Simulation summary

Compound & Space group & Case & Theory & Remark & Formation energy [eV/atom] \\
\hline
monoclinic W$_2$CoRuCu$_3$Ni & C2/m & - & HSE & doubtful & 0.34 \\
monoclinic MoReS$_4$ & Pm & 2D sheet, number of layers: 1 & r2SCAN+D3(BJ) & - & -0.70 \\
orthorhombic Ge$_9$C & Imm2 & - & GGA-PBEsol & - & 0.21 \\
monoclinic Cs$_2$Rh$_2$Se$_3$S & Cm & - & r²SCAN & - & -0.83 \\
trigonal Ti$_3$Pt$_2$NiGe$_3$ & P3m1 & - & r2SCAN+rVV10 & - & -0.88 \\
orthorhombic Cu$_2$InGa$_3$Te$_8$ & F222 & - & r²SCAN & - & -0.30 \\
Zr3Te2Se & R32 & - & r²SCAN & - & -1.17 \\
Cs2CdGeO4 & I-4 & - & LDA & doubtful: it includes the strain energy of another functional's geometry & -1.84 \\